Simulation summary

## FeCoPtNi intermetallic (Pmmm, #47), +1.6% isotropic strain within the (010) plane
revTPSS results
density of states within about 0.2 eV of the Fermi energy: 0.549 states/eV per atom
average vF: 4.360 10⁵ m/s
spin polarisation near the Fermi level: -33.70 %
largest local magnetic moment (spin contribution): 2.923 μ_B

## BaGe (barium monogermanide) (Cmcm, #63), +2% [100] uniaxial strain
PBE+D3(BJ) results
density of states within about 0.2 eV of the Fermi energy: 0.316 states/eV per atom
average vF: 3.782 10⁵ m/s

## MoSeTe (P6̄m2, #187), +1% isotropic strain within the (0001) plane
PBE+D3(BJ) results
me*: 0.69 m_e

## AsMn₂PPb₂ (P4mm, #99), same cell size and shape as Na₂Mn₂PAs
DFT-PBE results
density of states within about 0.2 eV of the Fermi energy: 0.786 states/eV per atom
largest local magnetic moment (spin contribution): 2.192 μ_B